Cu2SiO3 (Cmc2_1)
functional: r²SCAN
lattice thermal conductivity in r2SCAN at 300 K in the best direction: 4.74 W/(m K)

Ba2SrAu2Al2O5 (P1)
functional: r²SCAN
lattice thermal conductivity in r2SCAN at 300 K in the best direction: 0.94 W/(m K)

Tl2La2GeSiO8 (P21), temperature: 300
functional: r²SCAN
lattice thermal conductivity in r2SCAN at 300 K in the best direction: 1.50 W/(m K)
mean lattice thermal conductivity with one isotope of each element at 300 K by the Boltzmann equation in r2SCAN: 1.46 W/(m K)
share of the heat-carrying phonons' scattering that is by four-phonon collisions at 300 K by the Boltzmann equation in r2SCAN: 7.2 %
free path beyond which half of the heat is carried at 300 K by the Boltzmann equation in r2SCAN: 26.4 nm
lattice thermal conductivity along a at 300 K by the Boltzmann equation in r2SCAN: 1.37 W/(m K)
lattice thermal conductivity along b at 300 K by the Boltzmann equation in r2SCAN: 1.50 W/(m K)

Mg2TaN3 (Cmc2_1)
functional: r²SCAN
lattice thermal conductivity in r2SCAN at 300 K in the best direction: 37.59 W/(m K)